Computed values

With r²SCAN+rVV10, we obtain for a surface Zn atom (bonded to 2 F and O, and to Cl of the adsorbate; 1.3 Å below the adsorbate-free surface's top heavy atom) beside reacted BCl3 (split into BCl2 (on O) and Cl (on Zn)) on fluorinated wurtzite ZnO(10-10) slab, 11.9 F per nm² (adsorbate coverage of 0.75 per nm²) (remark: the surface is metastable, as it has a lower form; other products may be lower) a shortest bond length Zn-F of 1.94 Å, a longest bond length Zn-F of 2.14 Å, a bond length Zn-O of 2.04 Å and a bond length Zn-Cl (to the adsorbate) of 2.36 Å.
Calculations on Cl migration by the vacancy mechanism in rhombohedral LaAlO3 (R-3c) (path: the lowest for long-range travel, on O's site, paired with a vacancy of O, charge +3) with HSE06 (remark: rough, as the host's stress is far from linear; the pair may not be bound; a rival form or path lies close; an unconfirmed saddle; not checked against measurements) yield a migration volume (positive if pressure raises the barrier) of 2.3 Å³, a slope of the migration barrier with tensile biaxial strain in the (001) plane of -79 meV/%, a slope of the migration barrier with tensile strain under uniaxial stress along [100] (minimum over orientations) of -80 meV/% and a slope of the migration barrier with tensile strain under uniaxial stress along [100] (maximum over orientations) of 29 meV/%.
With PBEsol ΔSCF on HSE06 geometries, we obtain for a Si atom (bonded to 4 O at 1.60 to 1.63 Å; bonded to the added O; 1.7 Å into the amorphous SiO2 from the SiO2/HfO2 interface nearest the channel's upper face) at interstitial O (charge -2; 3.1 Å into the amorphous SiO2 from the SiO2/HfO2 interface nearest the channel's upper face) in a stack of HfO2/SiO2 gate stack on Si(001) (remark: atoms' shifts narrowly missed their lab check; one small model of the interface; includes a wider rearrangement of the stack; atoms move off their sites; the frozen core made Si's shifts 12% too large in test molecules) a core-level Si 2p binding-energy shift (relative to the same atom without the defect) of -0.54 eV, an initial-state part of the Si 2p shift (relative to the same atom without the defect) of -0.61 eV and a final-state (screening) part of the Si 2p shift (relative to the same atom without the defect) of 0.07 eV.
With rev-vdW-DF2, we obtain for CH2CHCH on Al/Rh-terminated RhAl(110) with 5.9 preadsorbed AlCl per nm² (supercell area of 1.01 nm²) (remark: this method missed its lab check on clean surfaces; an adsorbed state may be short-lived) a formation energy (against CH4(g) and H2(g)) of 4.38 eV and a change in adsorption energy from the clean surface (positive if weaker) of 1.17 eV.
With binary-encounter-Bethe (BEB) theory on G0W0 levels//ωB97X-D3(BJ), we obtain for gaseous Hf(MeCp)2Me (name: methylbis(methylcyclopentadienyl)hafnium) (remark: not checked against measurements) an electron-impact ionization rate coefficient (Maxwellian electrons, kT = 2 eV) of 3.3e-15 m³/s, an electron-impact ionization rate coefficient (Maxwellian electrons, kT = 3 eV) of 1.6e-14 m³/s, an electron-impact ionization rate coefficient (Maxwellian electrons, kT = 5 eV) of 7.5e-14 m³/s and an electron-impact ionization rate coefficient (Maxwellian electrons, kT = 10 eV) of 3.2e-13 m³/s.
With HSE06-D3(BJ)//r²SCAN+rVV10, we obtain for the ligand transfer F* + SiF3Cl → Cl* + SiF4, which hands Cl to a top Ga atom (originally bonded to 3 F and 2 O) on F-terminated β-Ga2O3(010) (11.6 F/nm²) (1.37 nm² supercell) (remark: not checked against measurements; the surface is metastable, as it has a lower form) an energy of the most strongly bound state found (relative to the separated reactants) of -1.54 eV.
Calculations on Cl on O's site next to Hf on Al's site in α-Al2O3 (R-3c) (charge +1, spin 1/2, about C1 symmetry, nucleus: Hf with 5 O at 2.00 to 2.22 Å and 1 Cl at 2.37 Å, part of the defect and with the most spin) with r²SCAN on HSE06 geometries yield a net spin on the atom (in its Voronoi cell) of 0.622 electrons.
With HSE06 on r²SCAN geometries, we obtain for a Zn atom (bonded to 4 O; 3.98 Å from the defect) at an O vacancy holding two H (charge 0; as two H on metals; the missing O was bonded to 4 Zn; nearest metals Zn at 1.9 Å, Zn at 1.9 Å, Zn at 2.3 Å, Zn at 2.4 Å and Zn at 3.1 Å) in amorphous In-Zn-O with In:Zn = 1:5 (remark: such values missed their lab check; a learned potential made the glass) a quadrupole coupling C_Q of ⁶⁷Zn of 22.1 MHz.